{"formula": "RbSb2", "sg": "C2/m", "case": "holes", "xc": "HSE06 + SOC", "S at carrier concentration 1e+18 cm⁻³ and T = 900 K [μV/K]": 303, "S at carrier concentration 1e+19 cm⁻³ and T = 900 K [μV/K]": 390, "S at carrier concentration 1e+20 cm⁻³ and T = 900 K [μV/K]": 206, "S at carrier concentration 1e+21 cm⁻³ and T = 900 K [μV/K]": 63}
{"formula": "PdMgTeO6", "sg": "P-31c, No. 163", "case": "conduction electrons", "xc": "r²SCAN + SOC", "S at carrier concentration 1e+18 cm⁻³ and T = 900 K [μV/K]": -855, "S at carrier concentration 1e+19 cm⁻³ and T = 900 K [μV/K]": -657, "S at carrier concentration 1e+20 cm⁻³ and T = 900 K [μV/K]": -459, "S at carrier concentration 1e+21 cm⁻³ and T = 900 K [μV/K]": -261}
{"formula": "CuCaAsO4", "sg": "Imma, No. 74", "case": "hole-type charge carriers", "xc": "r²SCAN + SOC", "S at carrier concentration 1e+18 cm⁻³ and T = 900 K [μV/K]": 729, "S at carrier concentration 1e+19 cm⁻³ and T = 900 K [μV/K]": 531, "S at carrier concentration 1e+20 cm⁻³ and T = 900 K [μV/K]": 334, "S at carrier concentration 1e+21 cm⁻³ and T = 900 K [μV/K]": 145}
{"formula": "Ti3La2O9", "sg": "C2/m, No. 12", "case": "conduction electrons", "xc": "r²SCAN + SOC", "S at carrier concentration 1e+18 cm⁻³ and T = 900 K [μV/K]": -688, "S at carrier concentration 1e+19 cm⁻³ and T = 900 K [μV/K]": -490, "S at carrier concentration 1e+20 cm⁻³ and T = 900 K [μV/K]": -293, "S at carrier concentration 1e+21 cm⁻³ and T = 900 K [μV/K]": -112}
{"formula": "Ir2CaGe2", "sg": "I4/mmm, No. 139", "case": "hole-type charge carriers", "xc": "r²SCAN + SOC", "remark": "The undoped crystal's own electrons and holes change the coefficient by 10 μV/K or more up to 10²¹ per cm³ at 300 K, up to 10²¹ at 600 K and up to 10²¹ at 900 K, and the second set's often at heavier doping and lower temperature too. Those values, of which some even have their sign reversed, hang on the overlap, and on giving electrons and holes the same relaxation time", "S at carrier concentration 1e+18 cm⁻³ and T = 900 K [μV/K]": -2, "S at carrier concentration 1e+19 cm⁻³ and T = 900 K [μV/K]": -2, "S at carrier concentration 1e+20 cm⁻³ and T = 900 K [μV/K]": -2, "S at carrier concentration 1e+21 cm⁻³ and T = 900 K [μV/K]": -3}
{"formula": "YSc3O6", "sg": "Ia-3", "case": "electrons", "xc": "HSE06 + SOC", "S at carrier concentration 1e+18 cm⁻³ and T = 900 K [μV/K]": -640, "S at carrier concentration 1e+19 cm⁻³ and T = 900 K [μV/K]": -442, "S at carrier concentration 1e+20 cm⁻³ and T = 900 K [μV/K]": -248, "S at carrier concentration 1e+21 cm⁻³ and T = 900 K [μV/K]": -80}
{"formula": "Mg2Ba3Sb4", "sg": "C2/m, No. 12", "case": "hole-type charge carriers", "xc": "HSE06 + SOC", "S at carrier concentration 1e+18 cm⁻³ and T = 900 K [μV/K]": -24, "S at carrier concentration 1e+19 cm⁻³ and T = 900 K [μV/K]": -18, "S at carrier concentration 1e+20 cm⁻³ and T = 900 K [μV/K]": 32, "S at carrier concentration 1e+21 cm⁻³ and T = 900 K [μV/K]": 43}
{"formula": "GaLaOS2", "sg": "Pbcm, No. 57", "case": "conduction electrons", "xc": "HSE06 + SOC", "S at carrier concentration 1e+18 cm⁻³ and T = 900 K [μV/K]": -585, "S at carrier concentration 1e+19 cm⁻³ and T = 900 K [μV/K]": -388, "S at carrier concentration 1e+20 cm⁻³ and T = 900 K [μV/K]": -203, "S at carrier concentration 1e+21 cm⁻³ and T = 900 K [μV/K]": -78}
{"formula": "marcasite-type RuSb2", "sg": "Pnnm", "case": "holes", "xc": "HSE06 + SOC", "S at carrier concentration 1e+18 cm⁻³ and T = 900 K [μV/K]": 179, "S at carrier concentration 1e+19 cm⁻³ and T = 900 K [μV/K]": 370, "S at carrier concentration 1e+20 cm⁻³ and T = 900 K [μV/K]": 308, "S at carrier concentration 1e+21 cm⁻³ and T = 900 K [μV/K]": 152}
{"formula": "SnB4O7", "sg": "Pmn21", "case": "electrons", "xc": "r²SCAN + SOC", "S at carrier concentration 1e+18 cm⁻³ and T = 900 K [μV/K]": -590, "S at carrier concentration 1e+19 cm⁻³ and T = 900 K [μV/K]": -393, "S at carrier concentration 1e+20 cm⁻³ and T = 900 K [μV/K]": -204, "S at carrier concentration 1e+21 cm⁻³ and T = 900 K [μV/K]": -56}
{"formula": "Zr2RuPtSb2", "sg": "I-42d", "case": "holes", "xc": "r²SCAN + SOC", "remark": "The undoped crystal's own electrons and holes change the coefficient by 10 μV/K or more up to 10¹⁸ per cm³ at 900 K, and the second set's often at heavier doping and lower temperature too. Those values hang on the gap, and on giving electrons and holes the same relaxation time. HSE06 gives these bands a gap of 1.59 eV", "S at carrier concentration 1e+18 cm⁻³ and T = 900 K [μV/K]": 776, "S at carrier concentration 1e+19 cm⁻³ and T = 900 K [μV/K]": 594, "S at carrier concentration 1e+20 cm⁻³ and T = 900 K [μV/K]": 398, "S at carrier concentration 1e+21 cm⁻³ and T = 900 K [μV/K]": 213}
{"formula": "Zn4KSb3O12", "sg": "R3, No. 146", "case": "hole-type charge carriers", "xc": "HSE06 + SOC", "remark": "The holes are so heavy that they may hop rather than move in bands, which the calculation assumes", "S at carrier concentration 1e+18 cm⁻³ and T = 900 K [μV/K]": 887, "S at carrier concentration 1e+19 cm⁻³ and T = 900 K [μV/K]": 688, "S at carrier concentration 1e+20 cm⁻³ and T = 900 K [μV/K]": 490, "S at carrier concentration 1e+21 cm⁻³ and T = 900 K [μV/K]": 291}
{"formula": "PdGeSeS2", "sg": "C2/m, No. 12", "case": "hole-type charge carriers", "xc": "HSE06 + SOC", "S at carrier concentration 1e+18 cm⁻³ and T = 900 K [μV/K]": 674, "S at carrier concentration 1e+19 cm⁻³ and T = 900 K [μV/K]": 476, "S at carrier concentration 1e+20 cm⁻³ and T = 900 K [μV/K]": 284, "S at carrier concentration 1e+21 cm⁻³ and T = 900 K [μV/K]": 136}
{"formula": "SrTe3O8", "sg": "P42/m, No. 84", "case": "hole-type charge carriers", "xc": "HSE06 + SOC", "S at carrier concentration 1e+18 cm⁻³ and T = 900 K [μV/K]": 739, "S at carrier concentration 1e+19 cm⁻³ and T = 900 K [μV/K]": 541, "S at carrier concentration 1e+20 cm⁻³ and T = 900 K [μV/K]": 343, "S at carrier concentration 1e+21 cm⁻³ and T = 900 K [μV/K]": 150}
{"formula": "TiGeO4", "sg": "Cmmm, No. 65", "case": "hole-type charge carriers", "xc": "HSE06 + SOC", "S at carrier concentration 1e+18 cm⁻³ and T = 900 K [μV/K]": 707, "S at carrier concentration 1e+19 cm⁻³ and T = 900 K [μV/K]": 509, "S at carrier concentration 1e+20 cm⁻³ and T = 900 K [μV/K]": 313, "S at carrier concentration 1e+21 cm⁻³ and T = 900 K [μV/K]": 138}
{"formula": "RbNa2BO3", "sg": "Pmmn", "case": "holes", "xc": "r²SCAN + SOC", "S at carrier concentration 1e+18 cm⁻³ and T = 900 K [μV/K]": 796, "S at carrier concentration 1e+19 cm⁻³ and T = 900 K [μV/K]": 598, "S at carrier concentration 1e+20 cm⁻³ and T = 900 K [μV/K]": 400, "S at carrier concentration 1e+21 cm⁻³ and T = 900 K [μV/K]": 206}